When orthorhombic Cu3Co2Y in #51 (double counting: fixed, bands: r2scan, kelvin: 600) is calculated with r²SCAN+DMFT at 600 K with a fixed double counting, paramagnetic, the PM-state E_gap (DMFT) is 0.0 eV, the maximum single-axis long-lived local moment of the paramagnetic phase from DMFT is 0.55 Bohr magnetons and the highest DMFT-calculated instantaneous local moment along the quantization axis is 1.45 Bohr magnetons. When trigonal AlMnV7Hf3 in #156 (double counting: fixed, bands: r2scan, kelvin: 600) is calculated with r²SCAN+DMFT at 600 K with a fixed double counting, paramagnetic, the PM-state E_gap (DMFT) is 0.0 eV, the correlation-induced mass enhancement calculated with DMFT is 1.34, the DMFT persistent local moment is 1.32 Bohr magnetons and the DMFT local moment μ_loc (instantaneous) is 2.65 Bohr magnetons. When rhombohedral Pd5CoGe3 in #160 (double counting: fixed, bands: pbesol, kelvin: 600) is calculated with PBEsol+DMFT at 600 K with a fixed double counting, paramagnetic, the PM-state E_gap (DMFT) is 0.0 eV, the correlation-induced mass enhancement calculated with DMFT is 1.64, the γ_DMFT per f.u. is 21.4 mJ/(mol K²), the maximum single-axis long-lived local moment of the paramagnetic phase from DMFT is 0.62 Bohr magnetons and the highest DMFT-calculated instantaneous local moment along the quantization axis is 1.49 Bohr magnetons. When trigonal Ru2Co in #164 (double counting: fixed, bands: pbesol, kelvin: 600) is calculated with PBEsol+DMFT at 600 K with a fixed double counting, paramagnetic, the PM-state E_gap (DMFT) is 0.0 eV, the correlation-induced mass enhancement calculated with DMFT is 1.97, the γ_DMFT per f.u. is 25.0 mJ/(mol K²), the maximum single-axis long-lived local moment of the paramagnetic phase from DMFT is 0.90 Bohr magnetons and the highest DMFT-calculated instantaneous local moment along the quantization axis is 1.70 Bohr magnetons. When Mg2ZrCrC2N2 in P63/mmc (double counting: fixed, bands: pbesol, kelvin: 600) is calculated with PBEsol+DMFT at 600 K with a fixed double counting, paramagnetic, the PM-state E_gap (DMFT) is 0.0 eV, the correlation-induced mass enhancement calculated with DMFT is 2.14, the γ_DMFT per f.u. is 8.2 mJ/(mol K²), the maximum single-axis long-lived local moment of the paramagnetic phase from DMFT is 0.72 Bohr magnetons and the highest DMFT-calculated instantaneous local moment along the quantization axis is 2.00 Bohr magnetons. We ran PBEsol+DMFT at 600 K with a fixed double counting, paramagnetic on trigonal AlCr2 in #164 (double counting: fixed, kelvin: 600) and found that its PM-state E_gap (DMFT) is 0.0 eV, its correlation-induced mass enhancement calculated with DMFT is 1.40, its γ_DMFT per f.u. is 9.3 mJ/(mol K²), its maximum single-axis long-lived local moment of the paramagnetic phase from DMFT is 0.30 Bohr magnetons and its highest DMFT-calculated instantaneous local moment along the quantization axis is 2.07 Bohr magnetons. We ran PBEsol+DMFT at 600 K with a fixed double counting, paramagnetic on cubic Pd4TiSc3Sb4 in #215 (double counting: fixed, bands: pbesol, kelvin: 600) and found that its PM-state E_gap (DMFT) is 0.0 eV, its correlation-induced mass enhancement calculated with DMFT is 1.30, its γ_DMFT per f.u. is 17.7 mJ/(mol K²), its maximum single-axis long-lived local moment of the paramagnetic phase from DMFT is 0.64 Bohr magnetons and its highest DMFT-calculated instantaneous local moment along the quantization axis is 1.70 Bohr magnetons. When monoclinic Au2Ag2Mn in #12 (double counting: following, bands: r2scan, kelvin: 600) is calculated with r²SCAN+DMFT at 600 K, paramagnetic, the PM-state E_gap (DMFT) is 0.0 eV, the maximum single-axis long-lived local moment of the paramagnetic phase from DMFT is 4.60 Bohr magnetons and the highest DMFT-calculated instantaneous local moment along the quantization axis is 4.65 Bohr magnetons. When hexagonal PdMn3 in #194 (double counting: fixed, kelvin: 600) is calculated with PBEsol+DMFT at 600 K with a fixed double counting, paramagnetic, the PM-state E_gap (DMFT) is 0.0 eV, the maximum single-axis long-lived local moment of the paramagnetic phase from DMFT is 3.70 Bohr magnetons and the highest DMFT-calculated instantaneous local moment along the quantization axis is 3.79 Bohr magnetons. We ran r²SCAN+DMFT at 600 K with a fixed double counting, paramagnetic on FeNi2Ge2 in Cm (double counting: fixed, bands: r2scan, kelvin: 600) and found that its PM-state E_gap (DMFT) is 0.0 eV, its maximum single-axis long-lived local moment of the paramagnetic phase from DMFT is 1.16 Bohr magnetons and its highest DMFT-calculated instantaneous local moment along the quantization axis is 2.05 Bohr magnetons. We ran r²SCAN+DMFT at 600 K with a fixed double counting, paramagnetic on hexagonal NiCo5 in #189 (double counting: fixed, bands: r2scan, kelvin: 600) and found that its PM-state E_gap (DMFT) is 0.0 eV, its maximum single-axis long-lived local moment of the paramagnetic phase from DMFT is 0.70 Bohr magnetons and its highest DMFT-calculated instantaneous local moment along the quantization axis is 1.57 Bohr magnetons. When Mn2TiGe in Fm-3m (double counting: fixed, bands: pbesol, kelvin: 600) is calculated with PBEsol+DMFT at 600 K with a fixed double counting, paramagnetic, the PM-state E_gap (DMFT) is 0.0 eV, the correlation-induced mass enhancement calculated with DMFT is 2.70, the γ_DMFT per f.u. is 35.6 mJ/(mol K²), the maximum single-axis long-lived local moment of the paramagnetic phase from DMFT is 1.40 Bohr magnetons and the highest DMFT-calculated instantaneous local moment along the quantization axis is 2.40 Bohr magnetons.